{"compound": "deprotonation of C3H8NO2⁺ to C3H7NO2 and H⁺ in aqueous solution", "system": "ligand, in any protonation state: L-alaninate", "method": "PBE0-D3(BJ)/SMD//B3LYP-D4 with 12 explicit outer waters", "remark": "the method's mean absolute error on like measurements is 1.6 log units", "acidity constant pK_a at 25 °C": 1.0}
{"compound": "gaseous SiF3(NCO)", "system": "name: trifluoro(isocyanato)silane", "method": "ωB97M-V//ωB97X-D3(BJ)", "C 2p contribution to the orbital occupied by the extra electron at the optimized anion geometry [%]": 28, "O 2p contribution to the orbital occupied by the extra electron at the optimized anion geometry [%]": 22, "N 2p contribution to the orbital occupied by the extra electron at the optimized anion geometry [%]": 20, "C 2s contribution to the orbital occupied by the extra electron at the optimized anion geometry [%]": 16, "residual weight of the relaxed anion's extra-electron orbital after projecting out the occupied free-atom shells [%]": 12, "root-mean-square (RMS) radius of the orbital occupied by the extra electron in the geometry-optimized anion [Å]": 1.6}
{"compound": "cobalt disilicide", "space_group": "Fm-3m", "system": "interstitial fluorine", "method": "LAK + defect scattering theory", "remark": "not checked against measurements; may not be converged with the cell's size", "dilute-limit defect resistivity per at.% [μΩ cm per at.%]": 15.2}
{"compound": "absorbed moisture (a single H2O, molecular or as two -OH groups) in low-density amorphous InGaZnO4 at 4.75 g/cc", "system": "at a site beside a void where it rests at charge 0 as two hydroxyls, with O bonded to Zn at 2.03 Å, Zn at 2.07 Å, In at 2.20 Å, and O bonded to Zn at 1.95 Å, In at 2.19 Å", "method": "HISS", "remark": "a learned potential made the glass; not checked against measurements, and a related check on crystals missed; one site in one model; includes a lasting rearrangement of the glass", "E(2 OH) − E(intact molecule) [eV]": -0.24}
{"compound": "gaseous AlCl(NMe2)2", "method": "PBE0-D3(BJ)", "molecular dipole moment [D]": 2.15, "HOMO energy level [eV]": -6.23, "calculated HOMO-LUMO energy gap [eV]": 5.77, "E_ZPVE [kJ mol⁻¹]": 437.9, "S⦵(298 K) [J/(mol K)]": 441, "ω of the strongest IR band (harmonic) [1/cm]": 2982}
{"compound": "elementary step cyclo[CH(O)CH2CHCHCHCH]* + O* -> cyclo[CCH2CH(O)CHCHCH]* + OH* on the Mo(110) surface", "method": "optB88-vdW//rev-vdW-DF2", "remark": "the same calculation in rev-vdW-DF2 missed its lab check", "activation energy relative to the separately adsorbed reactants [eV]": 1.57}
{"compound": "SiMe3(OMe) adsorbed on bare Si(100), with buckled dimers (p(2×2))", "system": "0.85 intact molecules per nm²", "method": "r2SCAN+rVV10", "remark": "at best metastable, as a reacted form is lower in r2SCAN+rVV10", "slab deformation energy [eV]": 0.26, "adsorbate deformation energy [eV]": 0.33, "interaction energy (E_int) of the distorted fragments, adsorbate and surface [eV]": -1.97, "nonlocal dispersion contribution to the adsorption energy [eV]": -0.39}
{"compound": "an α-In2Se3-type monolayer of Ga2S3", "system": "in a form with sixfold metals and the middle anion centred (AbCaB), on its own relaxed lattice", "method": "r2SCAN meta-GGA", "remark": "not checked against measurements", "relative energy with respect to the polar structure [meV per 5-atom cell]": 442.23}